Calculated properties

CdHgZnSe3 in Cm
functional: r²SCAN
calculated energy band gap: 0.57 eV

triclinic AsAuTe in P-1
functional: MS-PBEl
remark: doubtful: it includes the strain energy of another functional's geometry
E_f: -0.03 eV per atom

rhombohedral AlAu2Ca in R-3m
functional: GGA-PBEsol
B_0: 61 GPa

Mg3SeTe2 in Cc, (010) surface, 6.7 Å film
functional: GGA-PBEsol
electron affinity (EA): 3.37 eV